Formula	Symmetry	Theory	Volume [Å³/atom]
Ni₂Au₄Cu₃Sn₃	P3m1, no. 156	DFT (PBEsol)	16.3